Task: estimate the r2SCAN meta-GGA result for Cu4SrAs3 in P4/mmm.
Answer: ρ_calc 6.80 g/cc, energy above the lowest-energy combination of other phases 14 meV atom⁻¹, atomisation energy per atom 3.62 eV atom⁻¹ and electronic density of states at the Fermi level N(EF) 0.31 per eV per atom

Q: What does DFT (PBEsol) give for BeRuP in Pnma?
A: The calculated band-gap energy is 0.00 eV.

Task: estimate the TASK result for PdNa2P2 in Cmcm.
Answer: calculated TASK lowest direct band gap minus fundamental band gap 0.21 eV

Task: estimate the HSE06 hybrid DFT result for ZnSb2 in I4_122.
Answer: calculated band-gap energy 0.00 eV